{"compound": "OH-terminated amorphous SiO2 (4.1 OH nm⁻²)", "system": "reaction [C5H9O2]* + Mo(CO)6 → [C5H9O2]Mo(CO)5* + CO at a full inhibitor layer of pivalic acid (bound by tBuCOOH + OH* → C5H9O2* + H2O; 2.8 per nm²), less one molecule per cell,, 1.45 nm² cell, gas at 10 Pa", "method": "transition-state theory on r²SCAN+rVV10", "remark": "not checked against measurements; an unconfirmed saddle; one patch of a glass that a learned potential made; the separated products may be too high; the slab has a lower form; with estimated vibrations", "log10 of net reaction events per site per second at 150 °C, disregarding competing reactions": -8.5, "log10 of net reaction events per site per second at 250 °C, disregarding competing reactions": -6.9, "log10 of net reaction events per site per second at 350 °C, disregarding competing reactions": -5.7}
{"compound": "hydrogen-passivated Si0.5Ge0.5(100)-(2×1) surface with a single H on every dimer atom", "system": "reaction Si-H* + Si2H6 → Si-SiH2(SiH3)* + H2, 1.22 nm² cell, gas at 10 Pa", "method": "transition-state theory on ωB97M-V//r²SCAN+rVV10", "remark": "r2SCAN+rVV10 missed its lab check on sticking probabilities; one random arrangement of the alloy; other bonds change too; with estimated vibrations", "log10 of net reaction events per site per second at 150 °C, disregarding competing reactions": -24.0, "log10 of net reaction events per site per second at 250 °C, disregarding competing reactions": -19.2, "log10 of net reaction events per site per second at 350 °C, disregarding competing reactions": -16.0, "log10 of net reaction events per site per second at 450 °C, disregarding competing reactions": -13.6}
{"compound": "bare Ru(0001) slab", "system": "reaction Hf(NMe2)4 → C8H23HfN4* + H* (by C-H scission; Hf(NMe2)4 = tetrakis(dimethylamido)hafnium) at a full inhibitor layer of ethanol (bound by EtOH → C2H5O* + ½ H2; 5.7 per nm²), 1.57 nm² cell, gas at 10 Pa", "method": "transition-state theory on rev-vdW-DF2//r²SCAN+rVV10", "remark": "not checked against measurements; assumes that the H is carried off; the inhibitors move aside, over an unknown barrier; with estimated vibrations", "log10 of net reaction events per site per second at 150 °C, disregarding competing reactions": -20.0, "log10 of net reaction events per site per second at 250 °C, disregarding competing reactions": -17.5, "log10 of net reaction events per site per second at 350 °C, disregarding competing reactions": -15.7}
{"compound": "bare Cu(111) slab", "system": "reaction HfCp(NMe2)3 → C11H22HfN3* + H* (by C-H scission; HfCp(NMe2)3 = (cyclopentadienyl)tris(dimethylamido)hafnium) at a full inhibitor layer of butylamine (bound by BuNH2 → C4H10N* + ½ H2; 6.1 per nm²), less one molecule per cell,, 1.48 nm² cell, gas at 10 Pa", "method": "transition-state theory on rev-vdW-DF2//r²SCAN+rVV10", "remark": "not checked against measurements; a higher saddle may lie on the way; a product has no bond to the surface, and might desorb; a surface atom is drawn up, over an unknown barrier; an unconfirmed saddle; assumes that the H is carried off; with estimated vibrations", "log10 of net reaction events per site per second at 150 °C, disregarding competing reactions": -25.1, "log10 of net reaction events per site per second at 250 °C, disregarding competing reactions": -20.8, "log10 of net reaction events per site per second at 350 °C, disregarding competing reactions": -17.9}
{"compound": "OH-terminated amorphous HfO2 (6.7 OH nm⁻²)", "system": "reaction O-[C6H11]* + MoCl5 → O-MoCl4* + [C6H11]Cl at a full inhibitor layer of 3-hexyne (bound by hexyne + H* → C6H11*; 2.5 per nm²), less one molecule per cell,, 1.19 nm² cell, gas at 10 Pa", "method": "transition-state theory on rev-vdW-DF2//r²SCAN+rVV10", "remark": "not checked against measurements; one patch of a glass that a learned potential made; with estimated vibrations", "log10 of net reaction events per site per second at 250 °C, disregarding competing reactions": -6.2, "log10 of net reaction events per site per second at 400 °C, disregarding competing reactions": -5.3, "log10 of net reaction events per site per second at 550 °C, disregarding competing reactions": -4.6}
{"compound": "OH-terminated amorphous Al2O3 (7.2 OH nm⁻²)", "system": "reaction [C2H2N3]* + Mo(CO)6 → [C2H2N3]Mo(CO)5* + CO at a full inhibitor layer of 1,2,4-triazole (bound by triazole + OH* → C2H2N3* + H2O; 2.7 per nm²), less one molecule per cell,, 1.11 nm² cell, gas at 10 Pa", "method": "transition-state theory on r²SCAN+rVV10", "remark": "not checked against measurements; an unconfirmed saddle; one patch of a glass that a learned potential made; the separated products may be too high; the slab has a lower form; with estimated vibrations", "log10 of net reaction events per site per second at 150 °C, disregarding competing reactions": -9.2, "log10 of net reaction events per site per second at 250 °C, disregarding competing reactions": -7.4, "log10 of net reaction events per site per second at 350 °C, disregarding competing reactions": -6.1}
{"compound": "OH-terminated amorphous TiO2 (4.1 OH nm⁻²)", "system": "reaction C4H9S* + H2 → BuSH + H* at a full inhibitor layer of butanethiol (bound by BuSH + OH* → C4H9S* + H2O; 2.7 per nm²), 1.46 nm² cell, gas at 10 Pa", "method": "transition-state theory on optB88-vdW//r²SCAN+rVV10", "remark": "r2SCAN+rVV10 missed its lab check on layers' densities and losses; one patch of a glass that a learned potential made; the loss may only thin the layer", "log10 of net reaction events per site per second at 150 °C, disregarding competing reactions": -15.5, "log10 of net reaction events per site per second at 250 °C, disregarding competing reactions": -11.1, "log10 of net reaction events per site per second at 350 °C, disregarding competing reactions": -8.1, "log10 of net reaction events per site per second at 450 °C, disregarding competing reactions": -6.0}
{"compound": "Cu2O(100) with a bridging OH density of 5.6 nm⁻², as a model of the native oxide on Cu", "system": "reaction O-[C4H12NSi]* + Ru(EtCp)2 → O-Ru(EtCp)* + [C4H12NSi]EtCp (Ru(EtCp)2 = bis(ethylcyclopentadienyl)ruthenium) at a full inhibitor layer of bis(dimethylamino)dimethylsilane (bound by SiMe2(NMe2)2 + H* → SiC4H12N* + C2H7N; 1.4 per nm²), less one molecule per cell,, 1.43 nm² cell, gas at 10 Pa", "method": "transition-state theory on r²SCAN+rVV10", "remark": "not checked against measurements; from a constrained structure, not a true saddle; the final products' energy is unknown; with estimated vibrations", "log10 of net reaction events per site per second at 150 °C, disregarding competing reactions": -41.7, "log10 of net reaction events per site per second at 250 °C, disregarding competing reactions": -33.7, "log10 of net reaction events per site per second at 350 °C, disregarding competing reactions": -28.4}
{"compound": "dimerized Si(100)-(2×1) surface saturated with one H atom per dimer atom", "system": "reaction Si-H* + PCl3 → Si-Cl* + PHCl2, 1.18 nm² cell, gas at 10 Pa", "method": "transition-state theory on optB88-vdW//r²SCAN+rVV10", "remark": "r2SCAN+rVV10 missed its lab check on sticking probabilities", "log10 of net reaction events per site per second at 150 °C, disregarding competing reactions": -7.8, "log10 of net reaction events per site per second at 250 °C, disregarding competing reactions": -6.2, "log10 of net reaction events per site per second at 350 °C, disregarding competing reactions": -5.1, "log10 of net reaction events per site per second at 450 °C, disregarding competing reactions": -4.3}
{"compound": "amorphous Si3N4 with 4.3 NH2 and 4.3 NH per nm²", "system": "reaction N-H* + MoO2Cl2 → N-MoO2Cl* + HCl at a full inhibitor layer of dichlorodimethylsilane (bound by SiMe2Cl2 + H* → SiC2H6Cl* + HCl; 2.6 per nm²), 1.16 nm² cell, gas at 10 Pa", "method": "transition-state theory on rev-vdW-DF2//r²SCAN+rVV10", "remark": "not checked against measurements; its edge-sharing tetrahedra may be unusually reactive; one patch of a glass that a learned potential made; the slab has a lower form; with estimated vibrations", "log10 of net reaction events per site per second at 250 °C, disregarding competing reactions": -8.0, "log10 of net reaction events per site per second at 400 °C, disregarding competing reactions": -6.6, "log10 of net reaction events per site per second at 550 °C, disregarding competing reactions": -5.7}
{"compound": "bare W(110)", "system": "reaction BuPO3H2 → C4H10O3P* + H* (by C-H scission; BuPO3H2 = butylphosphonic acid), 1.13 nm² cell, gas at 10 Pa", "method": "transition-state theory on optB88-vdW//r²SCAN+rVV10", "remark": "r2SCAN+rVV10 missed its lab check on sticking probabilities; assumes that the H is carried off; with estimated vibrations", "log10 of net reaction events per site per second at 150 °C, disregarding competing reactions": 3.4, "log10 of net reaction events per site per second at 250 °C, disregarding competing reactions": 4.2, "log10 of net reaction events per site per second at 350 °C, disregarding competing reactions": 4.2, "log10 of net reaction events per site per second at 450 °C, disregarding competing reactions": 4.1}
{"compound": "hydroxylated monoclinic ZrO2(-111), with 4.5 bridging OH per nm², carrying the product of O-H* + MoO2Cl2 → O-MoO2Cl* + HCl", "system": "reaction MoO2Cl* + H2 → MoHOCl(OH)*, 1.33 nm² cell, gas at 10 Pa", "method": "transition-state theory on ωB97M-V//r²SCAN+rVV10", "remark": "not checked against measurements; the precursor's own reaction is doubtful; the product can fall back, so it assumes a further step that takes 1 s; with estimated vibrations", "log10 of net reaction events per site per second at 150 °C, disregarding competing reactions": -17.9, "log10 of net reaction events per site per second at 250 °C, disregarding competing reactions": -14.5, "log10 of net reaction events per site per second at 350 °C, disregarding competing reactions": -13.9, "log10 of net reaction events per site per second at 450 °C, disregarding competing reactions": -13.6}
{"compound": "amorphous MoO3 with 4.1 OH/nm² (model of the native oxide on Mo)", "system": "reaction O-H* + Mo(NMe2)4 → O-Mo(NMe2)3* + HNMe2 (Mo(NMe2)4 = tetrakis(dimethylamido)molybdenum), 1.46 nm² cell, gas at 10 Pa", "method": "transition-state theory on r²SCAN+rVV10", "remark": "this method missed its lab check on sticking probabilities; a higher saddle may lie on the way; a structure isn't fully relaxed; an unconfirmed saddle; its electronic state is in doubt; one patch of a glass that a learned potential made", "log10 of net reaction events per site per second at 150 °C, disregarding competing reactions": 0.2, "log10 of net reaction events per site per second at 250 °C, disregarding competing reactions": 2.4, "log10 of net reaction events per site per second at 350 °C, disregarding competing reactions": 3.7, "log10 of net reaction events per site per second at 450 °C, disregarding competing reactions": 4.0}
{"compound": "bare (100) face of TiN", "system": "reaction Ru(tmm)(CO)3 → Ru(tmm)(CO)2* + CO* (Ru(tmm)(CO)3 = tricarbonyl(trimethylenemethane)ruthenium) at a full inhibitor layer of pyridine (bound by pyridine → C5H4N* + ½ H2; 4.5 per nm²), less one molecule per cell,, 1.78 nm² cell, gas at 10 Pa", "method": "transition-state theory on rev-vdW-DF2//r²SCAN+rVV10", "remark": "not checked against measurements; the product can fall back, so it assumes a further step that takes 1 s; with estimated vibrations", "log10 of net reaction events per site per second at 150 °C, disregarding competing reactions": -21.0, "log10 of net reaction events per site per second at 250 °C, disregarding competing reactions": -18.1, "log10 of net reaction events per site per second at 350 °C, disregarding competing reactions": -17.3}
{"compound": "bare Mo(110) slab", "system": "reaction C3H9Si* + H2 → C3H10Si + H* at a full inhibitor layer of chlorotrimethylsilane (bound by SiMe3Cl → SiC3H9* + Cl*; 2.0 per nm²), 1.54 nm² cell, gas at 10 Pa", "method": "transition-state theory on rev-vdW-DF2//r²SCAN+rVV10", "remark": "r2SCAN+rVV10 missed its lab check on layers' densities and losses; a barrierless path may exist; the adsorbed product is no minimum; the products lie above the transition state; the saddle covers only an earlier part of the step", "log10 of net reaction events per site per second at 150 °C, disregarding competing reactions": -2.4, "log10 of net reaction events per site per second at 250 °C, disregarding competing reactions": 1.1, "log10 of net reaction events per site per second at 350 °C, disregarding competing reactions": 1.6, "log10 of net reaction events per site per second at 450 °C, disregarding competing reactions": 1.8}